We ran r2SCAN+rVV10 on the reaction (O)2Al(OiPr)* + H2O → (O)2Al(OH)* + iPrOH (co-reactant's ligand exchange; following O-H* + AlMe2(OiPr) → O-AlMe(OiPr)* + CH4 and then O-H* + O-AlMe(OiPr)* → (O)2Al(OiPr)* + CH4; the grafted Al is bonded to two O and one OH of the surface) on hydroxylated α-Al2O3(0001) with 15.3 bridging OH/nm² (surface supercell of 1.37 nm²) and found that its TS distance between the H and O atoms that become bonded is 1.11 Å, its TS distance between the Al and O atoms that become bonded is 2.14 Å, its TS bond length of the O–H bond that is cleaved is 1.32 Å, its TS bond length of the Al–O bond that is cleaved is 1.87 Å and its lower bound on the imaginary mode frequency at the first-order saddle point is 458 cm-1.
We ran r2SCAN+rVV10 on the reaction O-H* + Ni(dmap)2 → O-Ni(dmap)* + Hdmap (first ligand exchange; dmap = 1-dimethylamino-2-propoxo) on silanol-terminated SiO2(101) in the α-cristobalite structure, αOH = 4.9 OH/nm² (single silanols only) (surface supercell of 1.63 nm²) and found that its TS distance between the H and O atoms that become bonded is 1.28 Å, its TS distance between the Ni and O atoms that become bonded is 2.13 Å, its TS bond length of the O–H bond that is cleaved is 1.13 Å, its TS bond length of the Ni–O bond that is cleaved is 2.06 Å, its TS bond length of the Ni–N bond that is cleaved is 2.06 Å and its lower bound on the imaginary mode frequency at the first-order saddle point is 149 cm-1.
When the reaction OH* + MeSO3H → O3SMe* + H2O (surface group's replacement) on anatase TiO2(001) with a terminal hydroxyl coverage of 4.7 OH/nm² (surface supercell of 1.28 nm²) is calculated with r2SCAN+rVV10 (remark: the saddle covers only a later part of the step), the TS distance between the H and O atoms that become bonded is 0.99 Å, the TS distance between the Ti and O atoms that become bonded is 2.78 Å, the TS bond length of the O–H bond that is cleaved is 1.69 Å, the TS bond length of the Ti–O bond that is cleaved is 2.11 Å and the lower bound on the imaginary mode frequency at the first-order saddle point is 48 cm-1.
We ran r2SCAN+rVV10 on the reaction O-H* + Sb(OEt)3 → O-Sb(OEt)2* + EtOH (first ligand exchange) on hydroxylated m-HfO2(-111) with 2.3 terminal and 2.3 bridging OH groups per nm² (surface supercell of 1.31 nm²) (remark: crowded by its periodic images; other bonds change too; the saddle may be that of another motion) and found that its TS distance between the H and O atoms that become bonded is 0.97 Å, its TS distance between the Sb and O atoms that become bonded is 1.95 Å, its TS bond length of the O–H bond that is cleaved is 2.50 Å, its TS bond length of the Sb–O bond that is cleaved is 2.40 Å and its lower bound on the imaginary mode frequency at the first-order saddle point is 473 cm-1.